Simulation summary

| formula | symmetry | theory | B0 [GPa] |
|---|---|---|---|
| HfCu2Tl2S4 | C2/m | DFT (r2SCAN) | 49 |
| Cu3Ho3Sb4 | I-43d | DFT (r2SCAN) | 85 |
| In2TiZr9 | Pmmm | DFT (PBEsol) | 102 |
| K3NdP2O8 | P2_1/m | r2SCAN+rVV10 | 63 |
| VMo5B4 | P4/m | DFT (r2SCAN) | 311 |
| Ti3Zn3N | Fd-3m | DFT (r2SCAN) | 151 |
| PbSc | I4_1/amd | DFT (r2SCAN) | 69 |
| Ga2Ca2SrSi2 | Immm | DFT (r2SCAN) | 54 |